Simulation summary

Crystal & Symmetry & Functional & Remark & ΔEf [eV per atom] & experiment \\
\hline
Ag3AsO3 & R3c & DFT (r2SCAN) & - & -0.67 & - \\
K3Na2I5 & Immm & DFT (PBEsol) & - & -1.53 & - \\
Bi4Mg2CaBa & Imma & SevenNet-0 (machine-learned potential) & - & -0.60 & - \\
Ga4RhLaSi2 & P4/mmm & rev-vdW-DF2 & doubtful: it includes the strain energy of another functional's geometry & -0.46 & - \\
PtMgO3 & R3c & DFT (PBEsol) & - & -1.50 & - \\
Ti4Hf3N7 & I4mm & WC & doubtful: it includes the strain energy of another functional's geometry & -2.16 & - \\
Fe2S3N & Pm & hybrid DFT (HSE06) & - & -0.05 & - \\
MoWTe4 & Pmn21 & DFT-LDA & doubtful: it includes the strain energy of another functional's geometry & -0.19 & - \\
Fe5Pt2Ni5 & C2/m & DFT (PBEsol) & - & -0.08 & - \\
InZn7Ca2 & P-4m2 & r2SCAN+SOC & doubtful: it includes the strain energy of another functional's geometry & -0.26 & - \\
β-WB & Cmcm & DFT (PBEsol) & - & -0.41 & WB (I41/amd): formation enthalpy = -17 kcal/mol (298 K) \\
PtIn5 & I4/mcm & r2SCAN+SOC & doubtful: it includes the strain energy of another functional's geometry & -0.26 & - \\